Computed values

Within binary-encounter-Bethe (BEB) theory on G0W0 levels//ωB97X-D3(BJ), gaseous 1,4-C6H4(NH2)2 (name: 1,4-diaminobenzene) (remark: not checked against measurements) is found to have a total ionisation cross section σ_ion for 8 eV electrons of 0.200 Å², a total ionisation cross section σ_ion for 10 eV electrons of 0.870 Å², a total ionisation cross section σ_ion for 12 eV electrons of 1.90 Å², a total ionisation cross section σ_ion for 15 eV electrons of 3.99 Å², a total ionisation cross section σ_ion for 20 eV electrons of 7.99 Å² and a total ionisation cross section σ_ion for 30 eV electrons of 13.9 Å². gaseous AlMePh (name: methyl(phenyl)aluminium) was studied in binary-encounter-Bethe (BEB) theory on G0W0 levels//ωB97X-D3(BJ) (remark: not checked against measurements), where its total ionisation cross section σ_ion for 8 eV electrons equals 0.128 Å², its total ionisation cross section σ_ion for 10 eV electrons equals 0.833 Å², its total ionisation cross section σ_ion for 12 eV electrons equals 2.14 Å², its total ionisation cross section σ_ion for 15 eV electrons equals 4.77 Å², its total ionisation cross section σ_ion for 20 eV electrons equals 9.56 Å² and its total ionisation cross section σ_ion for 30 eV electrons equals 16.0 Å². Within binary-encounter-Bethe (BEB) theory on G0W0 levels//ωB97X-D3(BJ), gaseous WO (name: tungsten monoxide) (remark: not checked against measurements; a ground state's spin is unsure) is found to have a total ionisation cross section σ_ion for 8 eV electrons of 0.0814 Å², a total ionisation cross section σ_ion for 10 eV electrons of 0.737 Å², a total ionisation cross section σ_ion for 12 eV electrons of 1.59 Å², a total ionisation cross section σ_ion for 15 eV electrons of 2.75 Å², a total ionisation cross section σ_ion for 20 eV electrons of 4.48 Å² and a total ionisation cross section σ_ion for 30 eV electrons of 6.36 Å². gaseous Lu(OH) (name: hydroxolutetium) was studied in binary-encounter-Bethe (BEB) theory on G0W0 levels//ωB97X-D3(BJ) (remark: not checked against measurements), where its total ionisation cross section σ_ion for 8 eV electrons equals 0.726 Å², its total ionisation cross section σ_ion for 10 eV electrons equals 1.64 Å², its total ionisation cross section σ_ion for 12 eV electrons equals 2.39 Å², its total ionisation cross section σ_ion for 15 eV electrons equals 3.51 Å², its total ionisation cross section σ_ion for 20 eV electrons equals 4.86 Å² and its total ionisation cross section σ_ion for 30 eV electrons equals 6.31 Å². gaseous Te(NMe2) (name: (dimethylamido)tellurium) was studied in binary-encounter-Bethe (BEB) theory on Hartree-Fock orbitals with an ωB97M-V threshold (remark: not checked against measurements; its ionization threshold is unsure), where its total ionisation cross section σ_ion for 8 eV electrons equals 0.0826 Å². Within binary-encounter-Bethe (BEB) theory on G0W0 levels//ωB97X-D3(BJ), gaseous Mo(iPrCp)2H2 (name: dihydridobis(isopropylcyclopentadienyl)molybdenum) (remark: not checked against measurements) is found to have a total ionisation cross section σ_ion for 8 eV electrons of 0.685 Å², a total ionisation cross section σ_ion for 10 eV electrons of 2.14 Å², a total ionisation cross section σ_ion for 12 eV electrons of 4.70 Å², a total ionisation cross section σ_ion for 15 eV electrons of 10.7 Å², a total ionisation cross section σ_ion for 20 eV electrons of 21.8 Å² and a total ionisation cross section σ_ion for 30 eV electrons of 37.2 Å².